DFT results

[HSE06 (partly with r2SCAN force constants) + T-matrix and Boltzmann transport] 4H-SiC (space group P63mc), Ag on C's site, 4H polytype, hexagonal (h) C site, charge +3, no free-carrier scattering, 1e20 defects/cm³, averaged over directions (remark: the same calculation in r2SCAN missed its lab check on dopants that give free carriers; from a small supercell, whose images affect the defect strongly): lattice thermal conductivity at 300 K with defect scattering from the mass difference only = 172 W/(m K)